First-principles data

We ran r²SCAN on MgZrAg in P4/nmm and found that its volume is 20.4 Å³/atom.
We ran r²SCAN on CuAl₅Se₈ in F4̄3m and found that its formation energy is -0.91 eV/atom.
When Sc₂Zn₁₅Al₂ in R3̄m is calculated with isotropic Eliashberg theory in r2SCAN, the superconducting temperature by isotropic Eliashberg theory is 0.0 K.
We ran HSE06, on the structure from r2SCAN+rVV10, of the electrons alone, at long wavelengths on BaTe₂O₆ in Cmcm and found that its birefringence in HSE06 is 0.243 and its refractive index in HSE06 is 2.000.